r2SCAN+rVV10 run on rhombohedral Rh3Te8 in R-3 (remark: metallic, and in good metals electrons carry most of the heat) finished: Wiedemann–Franz estimate of the electron thermal conductivity in r2SCAN at 300 K = 12 W/mK, Pugh's ductility index (B/G) = 1.44, longitudinal sound velocity = 4.11 km s⁻¹, shear sound velocity = 2.47 km s⁻¹, vm = 2.73 km s⁻¹, Debye temperature = 280 K, minimum lattice contribution to the thermal conductivity = 0.60 W/mK